Q: What does PBE0-D3(BJ)/SMD//B3LYP-D4 give for the aqueous-phase hydrolysis of the Ge-Si linkage by water in the GeH(SiH₃)₂-SiH₃ cluster representing SiGe (pure water, 3 explicit water molecules added, direct reaction, no adduct formed) (remark: this method missed its lab check; the change with temperature is unreliable; ωB97M-V's barriers for Ge and SiGe are far above those from measured etch rates)?
A: The log10 k (Eyring, per bond, k in s⁻¹, 80 °C, pure water) is -16.9 and the log10 k (Eyring, per bond, k in s⁻¹, 160 °C, pure water) is -12.8.

Task: estimate the LC-ωPBE-D3(BJ)/SMD//B3LYP-D4 result for the aqueous cleavage of the Si-Si bond of Si(OH)3-SiH3 (a cluster model of silicon) by HF (6 further explicit waters, etchant at 1 mol/L, associative path) (remark: this method missed its lab check; the change with temperature is unreliable).
Answer: log10 of the reaction rate per bond in 1/s from the Eyring equation at 80 °C with 1 M etchant -2.5

Q: What does r2SCAN-D4/SMD//B3LYP-D4 give for the wet-etch step in which aqueous H₃PO₄ breaks the Si-H bond of Si(OSiH₃)₃-H (cluster model for native oxide on silicon) (3 extra explicit H2O, [etchant] = 1 M, associative pathway) (remark: this method missed its lab check; the change with temperature is unreliable)?
A: The log10 of the reaction rate per bond in 1/s from the Eyring equation at 80 °C with 1 M etchant is -1.9 and the log10 of the reaction rate per bond in 1/s from the Eyring equation at 160 °C with 1 M etchant is -1.4.

Task: estimate the PBE0-D3(BJ)/SMD//B3LYP-D4 result for the aqueous cleavage of the Si-O bond of Si(OH)2(O⁻)-OSiH3 (a cluster model of SiO2 in an alkali) by F⁻ (3 extra explicit H2O, [etchant] = 1 M, associative pathway) (remark: this method missed its lab check; the change with temperature is unreliable; continuum solvation is poor at so high a charge).
Answer: log10 of the reaction rate per bond in 1/s from the Eyring equation at 80 °C with 1 M etchant 2.3

Q: What does r2SCAN-D4/SMD//B3LYP-D4 give for the aqueous cleavage of the Hf-O bond of Hf(OH)3-OZr(OH)3 (a cluster model of doped or mixed HfO2) by H3PO4 (3 additional explicit H₂O, etchant at 1 mol L⁻¹, path starting with binding of the new group at the metal center) (remark: this method missed its lab check; the change with temperature is unreliable; rough, as its top isn't a saddle; B3LYP-D4 and ωB97M-V disagree, so the saddle may be misplaced; the metal has fewer neighbors than in many solids, so may react far more easily than its film; the metal may hold too few waters; ωB97M-V's barriers on metals are below measured ones; forms with a further bridge, which can be much lower, were left out)?
A: The log10 of the reaction rate per bond in 1/s from the Eyring equation at 80 °C with 1 M etchant is 0.8 and the log10 of the reaction rate per bond in 1/s from the Eyring equation at 160 °C with 1 M etchant is 2.8.

Q: What does r2SCAN-D4/SMD//B3LYP-D4 give for the aqueous cleavage of the Si-Si bond of Si(OH)3-SiH3 (a cluster model of silicon) by OH⁻ (6 further explicit waters, etchant at 1 mol/L, associative path) (remark: this method missed its lab check; the change with temperature is unreliable)?
A: The log10 of the reaction rate per bond in 1/s from the Eyring equation at 80 °C with 1 M etchant is 4.2.

Task: estimate the PBE0-D3(BJ)/SMD//B3LYP-D4 result for the aqueous cleavage of the B-O bond of B(OH)2-OB(OH)2 (a cluster model of B2O3) by acid hydrolysis with H3O⁺ (3 further explicit waters, etchant at 1 mol/L, associative path) (remark: this method missed its lab check; the change with temperature is unreliable; probably too high, as the hydronium must stay beside the bond).
Answer: log10 of the reaction rate per bond in 1/s from the Eyring equation at 80 °C with 1 M etchant 1.9 and log10 of the reaction rate per bond in 1/s from the Eyring equation at 160 °C with 1 M etchant 2.0

Q: What does PBE0-D3(BJ)/SMD//B3LYP-D4 give for the aqueous-phase hydrolysis of the Ga-O linkage by water in the Ga(OH)₂(H₂O)-OGa(OH)₂(H₂O) cluster representing Ga₂O₃ (pure-water hydrolysis, 3 explicit water molecules added) (remark: this method missed its lab check; the change with temperature is unreliable; the metal has fewer neighbors than in many solids, so may react far more easily than its film; the metal may hold too few waters; ωB97M-V's barriers on metals are below measured ones; forms with a further bridge, which can be much lower, were left out)?
A: The log10 k (Eyring, per bond, k in s⁻¹, 80 °C, pure water) is 7.3 and the log10 k (Eyring, per bond, k in s⁻¹, 160 °C, pure water) is 6.7.

Q: What does PBE0-D3(BJ)/SMD//B3LYP-D4 give for the aqueous oxidation of the Ge-Si bond of GeH-Si at a corner of a ten-atom cage cut from silicon and capped with H, as on a (111) face, with Si elsewhere (a cluster model of SiGe) by H2O2 (3 further explicit waters, etchant at 1 mol/L, multistep oxidation) (remark: this method missed its lab check; the change with temperature is unreliable; ωB97M-V's barriers for Ge and SiGe are far above those from measured etch rates)?
A: The log10 of the reaction rate per bond in 1/s from the Eyring equation at 80 °C with 1 M etchant is -4.9.

Task: estimate the PBE0-D3(BJ)/SMD//B3LYP-D4 result for Si-O bond breaking by H₂PO₄⁻(aq) in SiO₂ modeled as a Si(OSiH₃)₂F-OSiH₃ cluster (3 extra explicit H2O, [etchant] = 1 M, associative pathway) (remark: this method missed its lab check; the change with temperature is unreliable).
Answer: log10 of the reaction rate per bond in 1/s from the Eyring equation at 80 °C with 1 M etchant 5.1 and log10 of the reaction rate per bond in 1/s from the Eyring equation at 160 °C with 1 M etchant 4.6

Task: estimate the PBE0-D3(BJ)/SMD//B3LYP-D4 result for the aqueous cleavage of the In-O bond of [In(OH)3-OSi(OH)3]⁻ (a cluster model of a silicate of In) by water (pure-water hydrolysis, 3 explicit water molecules added) (remark: this method missed its lab check; the change with temperature is unreliable; the metal has fewer neighbors than in many solids, so may react far more easily than its film; the metal may hold too few waters; ωB97M-V's barriers on metals are below measured ones; forms with a further bridge, which can be much lower, were left out).
Answer: log10 k (Eyring, per bond, k in s⁻¹, 80 °C, pure water) 8.7 and log10 k (Eyring, per bond, k in s⁻¹, 160 °C, pure water) 7.6

Task: estimate the r2SCAN-D4/SMD//B3LYP-D4 result for the aqueous cleavage of the Si-Si bond of Si(OSiH3)2(SiH3)-SiH3 (a cluster model of silicon under its native oxide) by F⁻ (3 further explicit waters, etchant at 1 mol/L, associative path) (remark: this method missed its lab check; the change with temperature is unreliable; rough, as its top isn't a saddle).
Answer: log10 of the reaction rate per bond in 1/s from the Eyring equation at 80 °C with 1 M etchant 0.9

Task: estimate the r2SCAN-D4/SMD//B3LYP-D4 result for the aqueous cleavage of the Ge-Si bond of Ge(SiH3)2F-SiH3 (a cluster model of SiGe) by HF2⁻ (3 further explicit waters, etchant at 1 mol/L, direct path with no adduct) (remark: this method missed its lab check; the change with temperature is unreliable; ωB97M-V's barriers for Ge and SiGe are far above those from measured etch rates).
Answer: log10 of the reaction rate per bond in 1/s from the Eyring equation at 80 °C with 1 M etchant -9.0

Q: What does LC-ωPBE-D3(BJ)/SMD//B3LYP-D4 give for the aqueous cleavage of the Si-N bond of SiF-NH at a corner of the cage Si4(NH)6, whose other corners bear H (a cluster model of silicon nitride) by acid hydrolysis with H3O⁺ (3 extra explicit H2O, [etchant] = 1 M, associative pathway) (remark: this method missed its lab check; the change with temperature is unreliable; ωB97M-V's Si-N barriers are far below those from measured etch rates)?
A: The log10 of the reaction rate per bond in 1/s from the Eyring equation at 80 °C with 1 M etchant is 9.4 and the log10 of the reaction rate per bond in 1/s from the Eyring equation at 160 °C with 1 M etchant is 8.2.

Task: estimate the PBE0-D3(BJ)/SMD//B3LYP-D4 result for the aqueous cleavage of the Si-O bond of Si(OH)3-OSi(OH)3 (a cluster model of SiO2) by NH3 (3 further explicit waters, etchant at 1 mol/L, associative path) (remark: this method missed its lab check; the change with temperature is unreliable).
Answer: log10 of the reaction rate per bond in 1/s from the Eyring equation at 80 °C with 1 M etchant -2.7

Q: What does PBE0-D3(BJ)/SMD//B3LYP-D4 give for the aqueous cleavage of the Si-O bond of Si(OSi(OH)3)F2-OSi(OH)3 (a cluster model of SiO2) by H3PO4 (3 extra explicit H2O, [etchant] = 1 M, associative pathway) (remark: this method missed its lab check; the change with temperature is unreliable)?
A: The log10 of the reaction rate per bond in 1/s from the Eyring equation at 80 °C with 1 M etchant is 4.8 and the log10 of the reaction rate per bond in 1/s from the Eyring equation at 160 °C with 1 M etchant is 4.2.